According to DFT (LDA), cubic Mn2 Sc1 (space group #227) (remark: doubtful) has a ΔEf of -0.18 eV/atom. According to PET-OMat-S (machine-learned potential), rhombohedral Ca3 Ge1 Ni7 Si1 (space group #166) (R-3m ordering, 100% unlike pairs) has a ΔEf of -0.37 eV/atom. According to DFT (PBEsol), trigonal O6 Pt1 Sr1 Te1 (space group #149) has a ΔEf of -1.54 eV/atom. According to DFT (r2SCAN), tetragonal Co4 Fe3 Ga1 (space group #123) (remark: doubtful: it includes the strain energy of another functional's geometry) has a ΔEf of -0.25 eV/atom. At the DFT (r2SCAN) level, cubic La1 Pd5 (space group #216) shows a ΔEf of -0.53 eV/atom. According to DFT (PBEsol), monoclinic Ba3 Cu4 Sb4 (space group #12) has a ΔEf of -0.59 eV/atom. According to DFT (PBEsol), tetragonal Ta1 Ti1 W6 (space group #123) has a ΔEf of -0.09 eV/atom. According to DFT (r2SCAN), tetragonal Al2 Cu1 P1 Se2 (space group #119) has a ΔEf of -0.75 eV/atom. According to DFT (r2SCAN), hexagonal Au1 Ca1 P1 (space group #194) has a ΔEf of -1.01 eV/atom. According to MACE-MPA-0 (machine-learned potential), AuNiCo6In4 (space group P3m1) has a ΔEf of 0.19 eV/atom. According to hybrid DFT (HSE06), monoclinic Bi2 In1 Sb1 Te6 (space group #6) (remark: doubtful: it includes the strain energy of another functional's geometry) has a ΔEf of -0.24 eV/atom. At the DFT (r2SCAN) level, orthorhombic Ag7 In1 (space group #69) shows a ΔEf of -0.03 eV/atom. At the PET-OMat-S (machine-learned potential) level, monoclinic Ge2 Li1 P3 (space group #9) shows a ΔEf of -0.18 eV/atom. At the DFT (r2SCAN) level, rhombohedral Al3 Ga1 In1 Sb5 (space group #160) (R3m ordering, 21% unlike pairs) shows a ΔEf of -0.23 eV/atom. At the SG4 level, monoclinic Ge1 Si3 Ti3 Zr1 (space group #6) shows a ΔEf of -0.89 eV/atom. At the revTPSS level, cubic Al1 Ca2 Nb1 O6 (space group #225) shows a ΔEf of -2.94 eV/atom. According to TM, orthorhombic Al1 B2 Ru2 (space group #65) (remark: doubtful: it includes the strain energy of another functional's geometry) has a ΔEf of -0.39 eV/atom. At the DFT (PBEsol) level, rhombohedral Al3 Nb2 Pt1 (space group #166) shows a ΔEf of -0.66 eV/atom. At the PET-MAD-S 1.6 (machine-learned potential) level, tetragonal Mo1 Ru8 (space group #139) shows a ΔEf of 0.10 eV/atom. At the DFT (r2SCAN) level, tetragonal Pd1 Y3 Zn2 (space group #123) shows a ΔEf of -0.59 eV/atom. At the DFT (PBEsol) level, MgCd3Zn2S6 (space group Cm) shows a ΔEf of -0.80 eV/atom. At the revTPSS level, monoclinic Ge1 Pb1 Si3 (space group #12) (remark: doubtful: it includes the strain energy of another functional's geometry) shows a ΔEf of 0.24 eV/atom. At the AM05 level, hexagonal Ge1 Ni1 Y1 (space group #194) (remark: doubtful: it includes the strain energy of another functional's geometry) shows a ΔEf of -0.78 eV/atom. At the DFT (PBEsol) level, orthorhombic Cd1 K1 S4 Tl1 Zr1 (space group #23) shows a ΔEf of -1.00 eV/atom.